Task: estimate the LDA result for NiPtGe4 in P2_12_12 (2 + 2 superlattice).
Answer: N(E) within ~0.4 eV of EF 0.387 states/eV per atom

Q: What does HSE06 give for Mg2Cd2Hg2S4TeSe in Cm (2 + 2 superlattice)?
A: The computed electronic band gap is 1.64 eV.